DFT results

gaseous AuI, name: gold monoiodide | PBE0-D3(BJ)//ωB97X-D3(BJ) (remark: not checked against measurements; includes a large, rough spin-orbit shift) | IP_vert: 9.01 eV | IE_ad: 9.01 eV
a free-standing (110) film of 5 cation layers cut from zinc blende (F-43m) AlN, indexed on a 4.4 × 4.4 × 4.4 Å cell, bare | LDA on r²SCAN+rVV10 geometries (remark: not checked against measurements) | surface energy σ (mean of both faces): 2.60 J m⁻² | total energy minus that of bulk wurtzite (B4, P63mc): 919.2 meV per cation | energy of the crystal that it was cut from relative to the bulk wurtzite (P63mc) phase: 45.3 meV per cation | absolute vacuum-level difference between the two surfaces: 0.00 eV
α-quartz SiO2 (P3221), Cr on Si's site, charge -2, spin 2, about C2 symmetry, nucleus: O with 2 Si at 1.60 to 1.63 Å, 3.47 Å from the atom with the most spin, mean of 2 alike | DD-PBE0 on HSE06 geometries | a_iso(¹⁷O): -0.04 MHz | anisotropic part b of the ¹⁷O hyperfine interaction (A∥ = a_iso + 2b): -0.26 MHz | ¹⁷O quadrupole coupling constant: -5.46 MHz | net spin within the atom's Voronoi cell: 0.003 electrons
hydroxylated α-Al2O3(0001), with 15.3 bridging OH per nm², F atom (bonded to Sn; one of 2 alike) of intact adsorbed SnF4, coverage 0.73 per nm² | r²SCAN+rVV10 (remark: at best metastable, as a reacted form is lower; a bond of the surface opens) | F–Sn bond length: 1.91 Å | height along the surface normal, measured from the adsorbate-free slab's topmost heavy atom: 3.6 Å
thermal ALD of NiSi on Ni/Si-terminated NiSi(111) from Ni(iPr-amd)2, then SiH3Cl, doses: 10 Pa for 2 s then 100 Pa for 10 s, with 5 s purges, iPr-amd: N,N'-diisopropylacetamidinate | a mean-field microkinetic model on RPBE//rev-vdW-DF2 (worse than guessing on published processes) (remark: this model missed its lab check; growth from the precursor alone may be false; the precursor already loosens a ligand as it lands; the model has no sink for the precursor's carbon, so any that stays limits growth; some by-products' volatility is assumed; no growth of NiSi; that may be false, as this functional puts deposition too far uphill; not yet steady) | net number of Ni atoms deposited per unit area per cycle at 400 °C: 0.00 atoms/nm² | net number of Si atoms deposited per unit area per cycle at 400 °C: 0.0061 atoms/nm²
C₆H₆ adlayer on the Si-terminated Mo₅Si₃(110) surface, 1.68 nm² of surface per periodic cell | r²SCAN+rVV10//rev-vdW-DF2 (remark: not checked against measurements) | coverage-averaged adsorption energy at 4.2/nm², per adsorbate, negative when stable: -0.58 eV
the reaction CH2NH2* → CHNH2* + H* on Co/Si-terminated CoSi(100) | r²SCAN+rVV10//rev-vdW-DF2 (remark: not checked against measurements; the slab's lower magnetic state isn't used) | reaction energy for separately adsorbed reactants and products: 0.24 eV
intermediate in the aqueous oxidation of the Ge-Ge bond of GeH(OH)2-GeH3 (a cluster model of germanium) by H2O2, 3 further explicit waters, etchant at 1 mol/L, multistep oxidation; at this point: adduct | B3LYP-D4/C-PCM | Ge–Ge_LG distance (LG: leaving group): 2.459 Å
amorphous Si₃N₄ with surface densities of 4.3 NH₂ and 4.3 NH per nm², reaction Ru(tmm)(CO)3 → Ru(tmm)(CO)2* + CO (Ru(tmm)(CO)3 = tricarbonyl(trimethylenemethane)ruthenium) at a full inhibitor layer of hexafluoroacetylacetone (enol) (bound by Hhfac + NH2* → C5HO2F6* + NH3; 1.7 per nm²), less one molecule per cell,, cell footprint 1.16 nm² | ωB97M-V//r²SCAN+rVV10 (remark: not checked against measurements; its edge-sharing tetrahedra may be unusually reactive; one patch of a glass that a learned potential made; the slab has a lower form) | reaction energy before product desorption, relative to the separated reactants: 0.21 eV | overall reaction energy, separated reactants to separated products: 0.46 eV
5-layer stack of MoS2 in AbA BcB CaC BcB AbA stacking, stacking order: bottom → top, anions: uppercase | r²SCAN+rVV10 (remark: not checked against measurements) | binding energy per pair of adjacent layers: 22.13 meV/Å^2
In1 P1 (F4̄3m, no. 216), Si_P at the ISF on the (111) plane, q = -1 | r²SCAN (VASP) | Q_Bader(Si), site nearest the fault plane: -0.4 e | minimum Si–In separation for the site nearest the fault plane: 2.549 Å | off-center displacement of Si at the site closest to the fault plane: 0.00 Å | Bader charge on Si in the bulk-like region far from the fault: -0.4 e | d_min(Si–In) far from the fault: 2.547 Å | Si off-site displacement (far from the fault plane): 0.00 Å
HfZrO4 (Pc), C on O's site next to a vacancy of O, polar orthorhombic phase, Hf and Zr in alternate (001) planes, charge +3, spin 1/2, on the O site with 1 Hf and 2 Zr at a mean 2.11 Å and the O site with 2 Hf and 1 Zr at a mean 2.11 Å, about C1 symmetry, nucleus: O with 2 Hf at 2.08 to 2.22 Å and 2 Zr at 2.14 to 2.25 Å, 4.23 Å from the atom with the most spin | r²SCAN on HSE06 geometries | ¹⁷O quadrupole coupling constant: -1.39 MHz | net spin within the atom's Voronoi cell: 0.021 electrons